C3H9ClSi (P21/m, no. 11), +5.4% shear strain between [001] and [010] by PET-MAD-S 1.6+D3(BJ) (machine-learned potential) -> strain energy 0.355 meV/atom, shearing stress (τ) 0.171 GPa
YZnAl (P63/mmc, no. 194), -2.4% biaxial strain in the (0001) plane by r²SCAN -> strain energy 13.05 meV/atom, mean in-plane stress (negative in compression) -4.331 GPa